Formula  Symmetry  System  Method  Remark  Result
CaCd  Pnma  cell parameters taken from CaZn  HSE06  -  DOS within ~0.2 eV of EF 0.642 states/eV per atom
GaPt₃Y₄  Pmm2  -  HSE06  -  DOS within ~0.2 eV of EF 0.589 states/eV per atom
Ca₂O₄Ta  I4/mmm  cell parameters taken from Sr₂TaO₄  WC  -  DOS within ~0.2 eV of EF 0.427 states/eV per atom
ordered Al₀.₅In₀.₅N  P2₁/m  -  r2SCAN+D3(BJ)  -  DOS within ~0.2 eV of EF 0.188 states/eV per atom
Fe3CoMn2  C2/m  -  PBEsol  doubtful  DOS within ~0.2 eV of EF 1.267 states/eV per atom; electron spin polarization in an energy window around EF 0.79 %; Voigt–Reuss–Hill shear modulus 148.2 GPa; E_Hill 358.5 GPa; maximum local spin moment 1.536 μB; VRH Poisson's ratio 0.209
CN₃Ti₂V₂  Cmmm  under uniaxial strain of +3.6% in the [001] direction, other dimensions fixed  TM  -  DOS within ~0.2 eV of EF 0.495 states/eV per atom
In₃S₄  Cmmm  cell parameters taken from Sc₃S₄  SCAN  -  DOS within ~0.2 eV of EF 0.124 states/eV per atom
LaSi2  I41/amd  on the lattice of CmSi2  r²SCAN  -  DOS within ~0.2 eV of EF 0.502 states/eV per atom
CCu₃S₄  I4̄2m  under uniaxial strain of +1% in the [001] direction, other dimensions fixed  r2SCAN-L  doubtful: the average over energy may be far from the value at the Fermi level itself, and can even change the other way  DOS within ~0.2 eV of EF 0.655 states/eV per atom
Fr2AgCl6  Fm-3m  at 4.5 GPa  HSE06  -  DOS within ~0.2 eV of EF 0.276 states/eV per atom
CPbZr₃  Cmcm  -  PBEsol  -  DOS within ~0.2 eV of EF 0.486 states/eV per atom
Ge₄Pd₃Sr₂Zn  P4̄m2  [001] axis strained uniaxially by +1%  r2SCAN+SOC  -  DOS within ~0.2 eV of EF 0.431 states/eV per atom; strain energy 0.528 meV per atom; tension-positive uniaxial stress 0.676 GPa
rocksalt SbY  Fm3̄m  -  PBEsol  -  DOS within ~0.2 eV of EF 0.149 states/eV per atom; Voigt–Reuss–Hill shear modulus 37.70 GPa; E_Hill 94.88 GPa; elastic stiffness constant C11 162.6 GPa; elastic stiffness constant C12 16.90 GPa; elastic stiffness constant C44 23.46 GPa
AlGaO₂Sc₆  Fmmm  [010] axis strained uniaxially by -0.5%  r2SCAN+SOC  -  DOS within ~0.2 eV of EF 0.523 states/eV per atom
BaSrMgLaTe4  P2/m  -  r2SCAN+D4+SOC  -  DOS within ~0.2 eV of EF 0.364 states/eV per atom
Sr₃Tl  P4/mmm  -  r²SCAN  doubtful  DOS within ~0.2 eV of EF 0.886 states/eV per atom; VRH Poisson's ratio 0.228; polycrystalline transverse sound velocity 1.655 km/s; Debye temperature ΘD from the average sound velocity 153.5 K
HgTa₈  I4/mmm  cell parameters taken from Ta₈Zn  r²SCAN  -  DOS within ~0.2 eV of EF 0.731 states/eV per atom
CSnZr₂  P6₃/mmc  cell parameters taken from Zr₂GeC  HSE06  doubtful  DOS within ~0.2 eV of EF 0.245 states/eV per atom; Voigt–Reuss–Hill shear modulus 116.7 GPa; VRH Poisson's ratio 0.264; vL (polycrystal) 6.770 km/s; polycrystalline transverse sound velocity 3.834 km/s; Debye temperature ΘD from the average sound velocity 499.9 K
W3Cu2Al4  C2/m  -  HSE06  -  DOS within ~0.2 eV of EF 0.455 states/eV per atom
FeRh2Ge  Fm-3m  -  EV93  -  DOS within ~0.2 eV of EF 1.133 states/eV per atom; average Fermi velocity 2.075 10⁵ m/s; electron spin polarization in an energy window around EF -67.67 %; maximum local spin moment 3.071 μB
AuBa₂Ca  Pmmn  biaxially strained by -2.4% in the (100) plane, cell otherwise fixed  r²SCAN  -  DOS within ~0.2 eV of EF 1.099 states/eV per atom; strain energy 6.023 meV per atom; mean in-plane stress σ∥ (positive = tensile) -0.881 GPa
AsPdSr  P6̄m2  -  LDA  doubtful: the average over energy may be far from the value at the Fermi level itself, and can even change the other way  DOS within ~0.2 eV of EF 0.510 states/eV per atom
A15 CoV₃  -  -  mTASK  doubtful: the run may have ended in a false, metastable or unconverged electronic or spin state  DOS within ~0.2 eV of EF 0.605 states/eV per atom
AlB2-type NbB2  P6/mmm  +6.75% shear strain between [1-100] and [11-20]  mBEEF  -  DOS within ~0.2 eV of EF 0.329 states/eV per atom; average Fermi velocity 8.413 10⁵ m/s; strain energy 33.77 meV per atom; τ 17.51 GPa